Simulation summary

* Si (Fd-3m), interstitial N at the 90° Shockley partial, Burgers vector 1/6⟨112⟩, line along ⟨110⟩, glide plane (111), core structure: glide set, with the double-period reconstruction, one defect per 15.4 Å of line: DFT (r2SCAN) (remark: this method missed its lab check) dislocation binding energy of the defect with charge 0, positive if attractive 1.72 eV, dislocation binding energy of the defect with charge +1, positive if attractive 1.71 eV, dislocation binding energy of the defect with charge -1, positive if attractive 1.53 eV
* amorphous multicomponent oxide with In, Ga and Zn cations in a mole ratio of 3:1:2, Zn atom (bonded to 5 O; 3.45 Å from the defect) at interstitial H (charge -1; as H on metal; nearest metals In at 1.8 Å, Ga at 2.2 Å, Zn at 2.3 Å, In at 3.1 Å and In at 3.3 Å): DFT (r2SCAN) (remark: not checked against measurements; a learned potential made the glass; usually not the lowest form at this charge; without the cell's charged background, about 0.2 eV higher per unit of positive charge; with the core hole its sign may differ) initial-state zinc 1s core-electron binding energy minus its mean value in the film without defects -0.47 eV, initial-state chemical shift of the Zn 1s XPS binding energy from the same atom's defect-free value -0.09 eV